DFT results

1. HfZrO4 (Cmmm), Fe on Zr's site: HSE06 (remark: this charge state isn't settled) distance from the Fe atom to its nearest neighbour, O (charge +2) 1.83 Å, displacement of the Fe atom from the lattice site (charge +2) 0.14 Å, distance from the Fe atom to its nearest neighbour, O (charge +1) 1.88 Å, displacement of the Fe atom from the lattice site (charge +1) 0.00 Å, distance from the Fe atom to its nearest neighbour, O (charge 0) 1.90 Å, displacement of the Fe atom from the lattice site (charge 0) 0.01 Å